DFT results

Formula  Space group  System  Functional  Density of states within about 0.2 eV of the Fermi level [states/eV per atom]
orthorhombic MoP2  Cmc21  (100) facet, film thickness 9.4 Å  DFT-LDA  0.575